With r2SCAN on r2SCAN+rVV10 geometries, we obtain for a surface O atom (bonded to Si, and to W of the adsorbate; 0.1 Å above the adsorbate-free surface's top heavy atom) beside the adsorbed product of the step O-WF5* + NH3 → O-WF4(NH2)* + HF (earlier: WF6 binds at O-H and loses F as HF) on OH-terminated α-cristobalite SiO2(101) bearing 4.9 single Si–OH groups per square nanometer (surface concentration Γ = 0.61 nm⁻²) (remark: the product may have lower forms) a Bader charge of O (ground state) of -1.28 e and a Bader charge of O (with the core hole, counting its charge) of -0.78 e.